DFT results

formula, symmetry, case, measured, theory, remark, theoretical band gap [eV]
Ag2GeTe3, Cc, "(010) surface, 6.7 Å film", bulk Ag2GeTe3 (phase not stated): band gap = 0.25 eV (existence of the compound disputed), HSEsol+SOC, -, 0.60
Ti3Pd3Ge2Si, P-62m, "(10-10) surface, 11.3 Å film", -, HSEsol, -, 0.00
Sc5NO5, C2/m, -, -, HSE06, -, 0.00
Rb2NaMnF6 (rubidium sodium manganese fluoride), -, "(100)-oriented slab, t ≈ 12 Å, outermost F atoms replaced with Cl", -, PBEsol, -, 0.47
(11-20)-oriented intermetallic Ag2CuAl2 surface, R3m, film 7.1 angstroms in thickness, -, HISS, -, 0.00
Ge2SeTe, Pmc21, "two-dimensional (2D) nanosheet, 3-layer slab", -, TASK, "doubtful: the cells may differ in a second way, such as a distortion that only some of them made, so their differences needn't come from the stated change", 0.67
SiGeC4N8, P-43m, -, -, HSE06, -, 5.63
BaNiSnGe2 (barium nickel tin germanide), I4mm, "(100) facet, film 4.6 angstroms in thickness", -, HSE06, -, 0.00
Sb2Si3S9, P63/m, -, -, HSE06, -, 2.88
(110)-oriented intermetallic Ag7In3 surface, C2/m, film 8.1 angstroms in thickness, -, r2SCAN, -, 0.00
Pb6Se5 (lead selenide), C2/m, "(010) facet, film 12.6 angstroms in thickness", -, HISS, -, 0.51
intermetallic RhAu2Zn5, Fmmm, -, -, PBEsol, -, 0.00
(001)-oriented ScAsSe surface, Pnma, film 4.5 angstroms in thickness, -, PBEsol, -, 0.17
(100)-oriented intermetallic MgAuZn2 surface, I4/mmm, film 10.1 angstroms in thickness, -, PBEsol, -, 0.00
intermetallic HfPd2Au, P4/mmm, -, -, HSE12s, -, 0.00
RuSn2, I4/mcm, "(100) surface, 12.7 Å film", -, HSE06, -, 0.00